| Crystal | Space group | Theory | Debye temperature (elastic) [K] |
|---|---|---|---|
| VGa3 | I4/mmm | GGA-PBEsol | 468.4 |